Computed values

At the r²SCAN+U level, Ba24Co7O40N (space group P-4m2) shows a formation energy per atom of -2.36 eV per atom.
At the r²SCAN+rVV10 level, Zr8CsSi8Sb4Te4 (space group Cmmm) shows a formation energy per atom of -0.83 eV per atom.
According to r²SCAN+rVV10, Zr2SeS3 (space group R-3m) has a formation energy per atom of -1.73 eV per atom.
At the r2SCAN level, thortveitite (Sc2Si2O7) (space group C2/m) shows a formation energy per atom of -3.44 eV per atom.